hexagonal WMo2CrN4 (P-6m2), neutral molybdenum vacancy, 32-atom cell, from the pure elements by hybrid DFT (HSE06) (remark: doubtful: it includes the strain energy of another functional's geometry) → formation energy E_f 0.55 eV
Ba2AgSi (R3m), (11-20) surface, 6.8 Å film by hybrid DFT (HSE06) → computed bandgap 0.00 eV
Se2S (C2), Sb substituting for S, 1 in 18 by r2SCAN+D3(BJ) → cell length a 7.341 Å, unit-cell edge length b 4.466 Å, cell parameter along the c axis 4.837 Å, ⟨d⟩ from the doped site to its 2 NNs 2.599 Å, relative change in mean atomic volume -0.056 %
monoclinic HgGa2Se2 (C2/m) by PBE0+SOC (remark: doubtful: it relaxed to a cell whose proportions differ from the given one's by over 8%) → computed bandgap 2.52 eV